## K3Sb (P63/mmc, no. 194)
PBE+SOC results
calculated lowest direct bandgap: 0.318 eV
measured: band gap = 1.1 eV (hexagonal, Na3As type, n-type)

## CoMo2 (Fm-3m, no. 225), at p = 5 GPa
DFT-PBE results
a: 5.690 Å
mass density: 9.043 g/cm^3
mean NN distance: 2.464 Å
shortest Co–neighbor distance in the first coordination shell: 2.464 Å
d_max from Co to its first coordination shell: 2.464 Å
change in cell volume: -2.351 %